## interstitial H in non-crystalline In-Ga oxide of metal ratio In:Ga = 2:1, sample #4, 180 atoms
r2SCAN results
remark: a learned potential made the glass; the activation energy is too high, to judge by measurements
effective long-range hopping barrier with the deepest site as energy zero, charge +1: 1.33 eV

## O-site vacancy in amorphous quaternary In–Ga–Zn–O, In:Ga:Zn = 1:3:2, sample #4, 168 atoms
HISS results
remark: a learned potential made the glass; not checked against measurements; corrected for the glass's own relaxation
effective long-range hopping barrier with the deepest site as energy zero, charge +2: 1.99 eV

## interstitial H in amorphous In-Ga oxide (In:Ga = 3:1), 180-atom sample no. 6
HSE06 (relaxed in HSE06) results
remark: a learned potential made the glass; the activation energy is too high, to judge by measurements
effective long-range hopping barrier with the deepest site as energy zero, charge +1: 1.02 eV

## O-site vacancy in amorphous quaternary In–Ga–Zn–O, In:Ga:Zn = 3:1:2, sample #5, 168 atoms
DD-PBE0 results
remark: a learned potential made the glass; not checked against measurements; the highest saddle's energy is only estimated
effective long-range hopping barrier with the deepest site as energy zero, charge +2: 1.08 eV